formula  symmetry  functional  remark  result
MgZn4Se4Te  No. 44  r²SCAN  -  mh* (harmonic average over directions) 0.645 m₀
HfZrTiTeS5  No. 1  HSE06+D3(BJ)  -  mh* (harmonic average over directions) 0.466 m₀; mixing enthalpy with respect to P312 HfZrTiS6 and P312 HfZrTiTe6 17.53 meV per atom
BeHg2ZnS4  No. 156  PBEsol  -  mh* (harmonic average over directions) 0.217 m₀; polycrystalline shear modulus in the Voigt-Reuss-Hill approximation 22.81 GPa; E_Hill 61.49 GPa; elastic modulus C11 85.73 GPa; elastic modulus C12 47.53 GPa
ordered Mg0.75Cd0.25O  No. 65  AM05  doubtful  mh* (harmonic average over directions) 1.030 m₀
Hg2Zn4S5Se  No. 160  PBEsol  -  mh* (harmonic average over directions) 0.257 m₀; polycrystalline shear modulus in the Voigt-Reuss-Hill approximation 25.03 GPa; E_Hill 66.92 GPa; elastic modulus C11 99.11 GPa; elastic modulus C12 51.23 GPa
MgGa2Se2STe  No. 1  LDA  -  mh* (harmonic average over directions) 0.355 m₀; mixing enthalpy with respect to P1 MgGa2Se3Te and P1 MgGa2S3Te 3.970 meV per atom
Cu3TaS3Se  No. 160  r²SCAN  -  mh* (harmonic average over directions) 0.753 m₀
ordered Mg0.5Hg0.5O  No. 166  LDA  -  mh* (harmonic average over directions) 1.262 m₀; polycrystalline shear modulus in the Voigt-Reuss-Hill approximation 31.06 GPa; E_Hill 85.56 GPa; elastic modulus C11 160.6 GPa; elastic modulus C12 56.26 GPa
MgCd2STe2  No. 156  WC  -  mh* (harmonic average over directions) 0.214 m₀
MgSc2SiO6  No. 148  HSE06  doubtful  mh* (harmonic average over directions) 1.053 m₀
NaNb3O8  No. 15  r2SCAN+D3(BJ)  doubtful  mh* (harmonic average over directions) 2.123 m₀
CaMg2AsBi  P3m1  PBEsol  -  mh* (harmonic average over directions) 0.176 m₀; polycrystalline shear modulus in the Voigt-Reuss-Hill approximation 29.05 GPa; E_Hill 71.62 GPa; elastic modulus C11 84.27 GPa; elastic modulus C12 31.69 GPa
RbInO2  No. 160  optB86b-vdW  doubtful  mh* (harmonic average over directions) 1.896 m₀
Hf3S3Se2Te  No. 146  r2SCAN+D3(BJ)  -  mh* (harmonic average over directions) 0.289 m₀
Y2O2BrI  No. 99  LDA  doubtful  mh* (harmonic average over directions) 0.674 m₀
HfSnPt2Se8  P2/m  TASK  -  mh* (harmonic average over directions) 0.559 m₀